Computed values

compound, symmetry, method, result
Al₃CoHf₃Pd₂, "P-62m, No. 189", r²SCAN, zz component of the Hf electric-field-gradient tensor in its principal axis system 5.06 ×10²¹ V/m²; Hf quadrupolar asymmetry parameter ηQ 0.36; Hf quadrupolar coupling constant CQ (absolute value) 413 MHz; highest-frequency Hf NQR line 87.2 MHz; zz component of the Co electric-field-gradient tensor in its principal axis system 4.05 ×10²¹ V/m²; Co quadrupolar asymmetry parameter ηQ 0.00
Br₆CsScV, "P312, No. 149", r2SCAN+U+rVV10, net magnetization 0.3 Bohr magnetons per atom